1. ZrMn6AlIn5 [P-6m2]: BEEF-vdW net spin moment 1.30 μB/atom
2. AlPtNi12Cu2 [I4/mmm]: HSE06 hybrid DFT net spin moment 0.66 μB/atom